Calculated properties

[LDA] HgPb3S3Se (R3m) (remark: doubtful): average electron effective mass = 0.20 m0
[mBJ] In2SSe2 (Imm2): average electron effective mass = 0.24 m0
[HSE12s] NaLaHf2O6 (R3): average electron effective mass = 1.26 m0
[SCAN+rVV10] GaSbO4 (C2/m): average electron effective mass = 0.25 m0
[TASK] KNa2TlCl4 (P2/m): average electron effective mass = 0.92 m0
[r2SCAN+D3(BJ)] CIn4Cl6O (R3m): average electron effective mass = 1.39 m0
[r2SCAN] Li4CdN2 (R-3m): average electron effective mass = 0.61 m0
[r2SCAN+D3(BJ)-ATM+SOC] Sc3Bi2AgSe8 (R3m): average electron effective mass = 0.59 m0
[mBEEF] Ba2Ca2P2O (I4/mmm): average electron effective mass = 0.32 m0
[PBEsol] ordered Zn0.2Cd0.8S0.2Se0.8 (Imm2): average electron effective mass = 0.07 m0
[r2SCAN] CuAgHgGeS4 (I-4) (remark: doubtful: the gap is so narrow that the bands may be inverted): average electron effective mass = 0.07 m0
[r2SCAN] MgTiRhIn (F-43m): average electron effective mass = 1.22 m0
[PBEsol] Cs2Na2Mg4SbAs3 (I4mm): average electron effective mass = 0.13 m0
[PBEsol] SrMg4SO4 (C2/m): average electron effective mass = 0.30 m0
[PBEsol] Cd2SnSe3S (Cm): average electron effective mass = 0.14 m0
[PBEsol+D3(BJ)-ATM] ordered In0.5Al0.5Sb0.25As0.75 (P-4m2): average electron effective mass = 0.05 m0